At the OFR2 level, neutral interstitial B (Bᵢ) in Ir-Rh compound IrRh [P4/mmm] (32-atom supercell, Ir-rich conditions) (remark: doubtful: it includes the strain energy of another functional's geometry) shows a formation energy of 0.19 eV.
According to DFT-r2SCAN, Ag-site Pt (Pt_Ag) in chalcopyrite silver thiogallate (25% Pt doping) has a lattice constant a of 5.751 Å, a lattice constant c of 10.15 Å, a mean distance from the doped site to its 4 nearest neighbours of 2.412 Å and a change in volume per atom of -2.322 %.
According to HSEsol, the silver copper chloride AgCu₂Cl₄ [P4̄2m] has a largest spin moment on one atom of 0.355 μB.
At the DFT-HSE06 level, Sb-site Pb (Pb_Sb) in LaSbTeY [R3m] (1 out of 7) shows a density of states within about 0.4 eV of the Fermi level of 0.347 states/eV per atom.
According to DFT-PBEsol, the (10-10) surface of KSrSb [P63/mmc] (20.0 Å film) has a work function of 3.67 eV.
According to DFT-HSE06, ordered Hg₀.₅Zn₀.₅Se₀.₇₅Te₀.₂₅ [P4̄m2] has a calculated gap between filled and empty levels of 0.564 eV.
At the DFT-r2SCAN level, Th-site Ce (Ce_Th) in potassium strontium thorium selenide K₂SrThSe₄ [P2/m] (1 out of 4) shows a lattice constant a of 7.653 Å, a lattice constant b of 4.415 Å, a lattice constant c of 8.008 Å, a mean distance from the doped site to its 6 nearest neighbours of 2.905 Å and a change in volume per atom of -0.423 %.
According to PET-OMat-S+D3(BJ) (machine-learned potential), Br₂GeI₂Rb₂ [I4/mmm] has a formation energy of -1.41 eV/atom.
At the HISS level, a neutral vacant Sn site (Va_Sn) (site 1 of 2) in titanium tin selenide TiSn₄Se₁₀ [P3̄m1] (45-atom simulation cell) (remark: doubtful: the cell's symmetry or starting geometry may have kept it from a lower structure) shows a calculated gap between filled and empty levels of 0.029 eV.
According to optB88-vdW, the magnesium hafnium oxide MgHf₂O₅ [Cmcm] (remark: doubtful: it includes the strain energy of another functional's geometry) has a formation energy of -3.61 eV/atom.
According to r2SCAN+D3(BJ), the (100) surface of Hg2ZnTe3 [I-4m2] (9.0 Å film) has an electron affinity of 3.98 eV.
At the optB88-vdW level, the Sr-Ga compound SrGa₅ [P6/mmm] (remark: doubtful: it includes the strain energy of another functional's geometry) shows a formation energy of -0.28 eV/atom.
At the DFT-r2SCAN level, Mn-site Cu (Cu_Mn) in In₂MnS₂Se₂ [Cm] (1 out of 4) (remark: doubtful: it includes the strain energy of another functional's geometry) shows a substitution energy of 1.92 eV.
At the DFT-HSE06 level, Lu₂S₂Te(010) [Immm] (13.1 Å thick) shows a calculated band gap of 2.74 eV.
At the PBEsol+SOC level, the Ru-Ir-Co compound RuIr₃Co₂ [P1̄] (remark: not the ground state) shows a density of states within about 0.4 eV of the Fermi level of 1.252 states/eV per atom, a largest spin moment on one atom of 1.062 μB and a largest orbital moment on one atom, in size of 0.045 μB.
At the CHGNet 0.3.0 (machine-learned potential) level, BC₇K₈ [P1] (intermediate defect pair) shows an interaction energy of the pair (negative for attraction) of 0.084 eV.
According to SG4, the (100) facet of lanthanum ruthenium germanide LaRuGe₃ [I4mm] (4.4 Å thick) has a work function of 4.07 eV.
At the DFT-r2SCAN level, Ti5Se4 [I4/m] shows a density of states within about 0.4 eV of the Fermi level of 0.745 states/eV per atom.
At the r2SCAN+rVV10 level, As₂HfLa₂O₂Ru [P4̄m2] shows a density of states within about 0.4 eV of the Fermi level of 0.257 states/eV per atom.
According to WC, La-site Y (Y_La) (next to 1 Bi, 3 Sb and 2 Te) in BiLa₆Sb₃Te₂ [P1̄] (1 out of 18) has a density of states within about 0.4 eV of the Fermi level of 0.390 states/eV per atom.
At the DFT-r2SCAN level, W-site Ru (Ru_W) in 2H-tungsten telluride (25% Ru doping) (remark: doubtful: the moment doesn't fit the electron count, so bands are partly filled on this k-mesh) shows a net spin moment of the cell of 0.673 μB and a largest spin moment on one atom of 0.479 μB.
According to DFT (LDA), AlGaNSb(010) [Cc] (11.2 Å thick) has an electron affinity of 4.20 eV.
At the r2SCAN+SOC level, Ga substituting for Mg in MgAg2Zn [Fm-3m] (1 in 8) shows a density of states within about 0.4 eV of the Fermi level of 0.251 states/eV per atom.
At the M06-2X level, the magnesium zinc telluride MgZn₂Te₃ [P2₁] shows a calculated widest gap near the Fermi level of 4.997 eV and a calculated gap between filled and empty levels of 4.997 eV.
According to DFT (LDA), As-site S (S_As) in potassium lithium arsenide KLi₂As [R3̄m] (1 out of 16) (remark: doubtful: it includes the strain energy of another functional's geometry) has a substitution energy of -0.92 eV.
According to DFT-PBEsol, the cesium mercury thallium chloride CsHgTlCl₆ [P312] has a volume of 34.4 Å³/atom.
According to HISS, the (100) surface of KHSe3 [P-1] (6.3 Å film) has a calculated band gap of 2.37 eV.
At the DFT-PBEsol level, a (001) surface slab of zirconium niobium carbide Zr₄NbC₄ (around 9 Å in thickness, indices relative to the ordered structure's axes, outermost C exchanged for Ge) shows a mean distance to the nearest neighbour of 2.328 Å, a height between the outermost atoms of 8.959 Å and a distance from a replaced site to the nearest atom of the rest of the film of 2.595 Å.
According to DFT (LDA), the Co-Ni-In compound CoNiIn₆ [Pmn2₁] (remark: doubtful: the average over energy may be far from the value at the Fermi level itself, and can even change the other way) has a density of states within about 0.4 eV of the Fermi level of 0.503 states/eV per atom.
According to DFT-HSE06, the indium bismuth telluride InBiTe₂ [R3m] has a formation energy of -0.25 eV/atom.
According to DFT-r2SCAN, a neutral Rh-on-Ca antisite defect (Rh_Ca) (site 2 of 2) in calcium copper rhodium oxide Ca₃CuRhO₆ [C2/c] (44-atom simulation cell) (remark: doubtful: the cells may be in different spin or electronic states, so their differences needn't come from the stated change) has a net spin moment of the cell of 5 μB and a largest spin moment on one atom of 1.152 μB.
At the TM level, the (001) surface of TaNiGe [Pnma] (14.2 Å film) shows a density of states within about 0.2 eV of the Fermi level of 0.763 states/eV per atom.